Calculated properties

Task: estimate the a mean-field microkinetic model on optB88-vdW//rev-vdW-DF2 (worse than guessing on published processes) result for thermal ALD of Ru on Ru(0001) from Ru(CH3)Cp(CO)2, then HI, then H2 (doses: 10 Pa for 2 s then 100 Pa for 10 s then 100 Pa for 10 s, with 5 s purges) (remark: this model missed its lab check; the model has no sink for the precursor's carbon, so any that stays limits growth; no growth of Ru, with solid C favoured; that may be false, as this functional puts deposition too far uphill; not yet steady).
Answer: net Ru GPC at 100 °C 0.00 atoms/nm²